DFT results

| Crystal | Space group | Case | Method | Remark | Result |
|---|---|---|---|---|---|
| initially bare Ir(100), after adsorbing 6.8 F per nm² | - | 1.18 nm² cell | RPBE//r2SCAN+rVV10 | r2SCAN+rVV10 missed its lab check on level shifts | work function 5.89 eV; change in work function from the unmodified surface 0.49 eV |
| initially bare Rh(100), after adsorbing 3.5 H per nm² | - | 1.15 nm² cell | RPBE//r2SCAN+rVV10 | r2SCAN+rVV10 missed its lab check on level shifts | work function 5.07 eV; change in work function from the unmodified surface 0.15 eV |
| ditungsten nitride | I4₁/amd, #141 | free-standing 0.38 nm thick (101) film, 6-atomic-layer slab, W-terminated on both sides, each cut 0.94 Å above the next N/W layer | PBEsol on rescaled r2SCAN geometries | this method missed its lab check on elements' work functions | work function 4.30 eV |
| adlayer of Cp on Al/Cu-terminated θ-CuAl2(101) | - | lateral cell area: 1.88 nm² | rev-vdW-DF2 | lies above a mixture of thinner and denser layers in rev-vdW-DF2 | work function (2.7 per nm²) 4.09 eV; mean Bader charge per adsorbate (2.7 per nm²) -0.64 e |